Calculated properties

Task: estimate the LC-ωPBE result for a Si dangling-bond defect with one Si-O and two Si-Si back bonds near the interface between the HfO2/SiO2 gate dielectric and Si(001) (model 2) (0.5 Å into the Si from interface 1, the upper (001) face of Si against SiO2, total charge 0, reaction: Si• + HF → Si-F + H) (remark: one path at one site in one model; the released atom ends up bonded, not free; an end point may not be fully relaxed; not checked against measurements).
Answer: E_TS − E_FS 3.42 eV

Task: estimate the r2SCAN+rVV10 result for the reaction O-SiH2(NHtBu)* + HCOOH → O-SiH2(O2CH)* + tBuNH2 (co-reactant's ligand exchange; following O-H* + SiH2(NHtBu)2 → O-SiH2(NHtBu)* + tBuNH2; the grafted Si is bonded to one O of the surface) on α-cristobalite SiO2(101) with a single-silanol density of 4.9 nm⁻² (1.63 nm² cell) (remark: this method missed its lab check on barriers; a barrierless path may exist; a higher saddle may lie on the way; a lower path may exist; the by-product is still bonded; the saddle covers only a later part of the step; the saddle covers only part of the step).
Answer: reverse barrier from the adsorbed products 0.02 eV

Q: What does ωB97M-V//r2SCAN+rVV10 give for the reaction BH2* → BH* + H* (decomposition of an adsorbed fragment; the group's H moves to a surface C atom that is bonded to its site) at the two atoms of one dimer (C-BH2 and bare C) on otherwise H-covered diamond(001)-2×1 (1.01 nm² cell) (remark: r2SCAN+rVV10 missed its lab check on barriers; other bonds change too; the surface rearranged as it relaxed)?
A: The energy barrier of the reverse step is 0.86 eV.

Q: What does DFT-HSE06 give for a Ge DB backed by three O atoms near the Ge(001)/GeO2 interface (3.7 Å into the amorphous GeO2 from interface 2, total charge 0, reaction: Ge• + H2O → Ge-OH + H) (remark: one path at one site in one model; the released atom ends up bonded, not free; not checked against measurements)?
A: The E_TS − E_FS is 1.61 eV.